DFT results

At the WC level, double perovskite Sr₂AlTaO₆ in Fm-3m shows a computed maximum gap around the Fermi energy of 3.668 eV and a computed E_gap (HOMO-LUMO) of 3.668 eV. According to GGA-PBEsol, Ge substituting for In (Ge_In) (11-fold site) in rhombohedral Au₇In₆Sn₂ in R3 (substituted fraction x = 1/12) has a substitution energy of 0.26 eV. At the HSE03 level, LuScNb2Si2 in P4mm (remark: doubtful: it includes the strain energy of another functional's geometry) shows a formation energy referenced to the P4/nmm phases of ScNbSi and LuNbSi of 4.550 meV per atom. According to GGA-PBEsol, rhombohedral Hg₂Zn₃Se₃Te₂ in R3m has a Voigt–Reuss–Hill shear modulus of 18.94 GPa, a Young's modulus (Voigt–Reuss–Hill average) of 50.64 GPa, a C11 of 78.71 GPa, a C12 of 37.50 GPa, a C13 of 35.22 GPa and a C33 of 93.14 GPa. At the EAM (force field) level, orthorhombic Co₅Ni₃ in Cmmm shows a cell volume per atom of 11.1 Å^3/atom. According to r2SCAN+rVV10, Zn substituting for Pt (Zn_Pt) in tetragonal RuPt in P4/nmm (substituted fraction x = 1/16) has a substitution energy of -0.40 eV. At the GGA-PBEsol level, orthorhombic Rb₂PtAs₂ in Cmcm shows a computed minimum direct energy gap of 0.249 eV. At the GAM level, the (10-10) surface of YbZnPb in P63mc (4.1 Å film) (remark: doubtful: it includes the strain energy of another functional's geometry) shows a surface energy of 0.66 J/m^2. According to r²SCAN, tetragonal HfFeGe(001) in I4/mmm (19.7 Å thick layer) has a nearest-neighbor distance averaged over all atoms of 2.605 Å, a geometric slab thickness excluding atomic radii of 17.84 Å and a minimum atomic pair distance r_min of 2.547 Å. At the HSE level, the (100) surface of HfPtPdCu in I-4m2 (7.9 Å film) shows a work function φ of 4.41 eV. According to GGA-PBEsol, a neutral In vacancy defect (Vac_In) (next to 1 Ge and 2 In) in monoclinic Ba₃In₄Ge₂ in C2/m (relative to the pure elements, supercell of 27 atoms) has a defect formation enthalpy ΔH_f of 1.17 eV. According to r²SCAN, Co substituting for Rh (Co_Rh) in rhombohedral Mg₃YRhNi₇ in R3m (substituted fraction x = 1/4) has a unit-cell edge length a of 4.848 Å, a c-axis length of 24.28 Å, a doped-site bond distance d_avg, averaged over the 12 nearest neighbours of 2.679 Å and a change in cell volume per atom of -0.145 %.